DFT results

Q: What does r2SCAN+rVV10 give for the 8-formula-unit perovskite BaTiO3 cell containing 1 In and 1 Ta in place of Ti atoms (lowest arrangement found, stress-free, space group Cm) (remark: not checked against measurements)?
A: The average In–ligand bond length is 2.139 Å, the length of the shortest bond to any indium atom is 2.134 Å, the effective number of nearest neighbors around In is 6, the largest In displacement magnitude u_max from ideal positions is 0.04 Å and the largest O displacement magnitude u_max from ideal positions is 0.14 Å.